DFT results

We ran r2SCAN meta-GGA on YC (space group No. 12) and found that its computed bandgap is 0.00 eV.

We ran HSE06 hybrid DFT on the ordered Ba0.5Sr0.5AgZn(11-20) surface (space group No. 164) (6.9 Å thin film) and found that its computed bandgap is 0.00 eV.

When ordered CaIn0.5Ga0.5P (space group No. 99) is calculated with HSE06 hybrid DFT, the computed bandgap is 0.00 eV.

We ran DFT (PBEsol) on Ti5Co6Zn (space group No. 71) and found that its unit-cell parameter a is 4.121 Å, its lattice parameter b is 5.850 Å, its length of lattice vector c is 12.37 Å, its crystal density is 7.329 g/cm^3, its nearest-neighbor distance averaged over all atoms is 2.494 Å and its shortest interatomic distance is 2.483 Å.

We ran HSE06 hybrid DFT on the NaScS2(11-20) surface (space group No. 166) (7.4 Å thin film) and found that its ionisation energy is 5.84 eV.

When the NiO2F(110) surface (space group No. 20) (4.0 Å thin film) is calculated with DFT (PBEsol), the E_surf is 0.70 J/m^2.

We ran r2SCAN meta-GGA on a Cl_Te center (site 2 of 2) in ScTe (space group No. 194) (substituted fraction x = 1/16) and found that its substitutional energy is 0.53 eV.

We ran r2SCAN meta-GGA on a neutral V_B center in Nb5B2As (space group No. 69) (32-atom supercell, elemental reference states) and found that its formation enthalpy is 3.44 eV.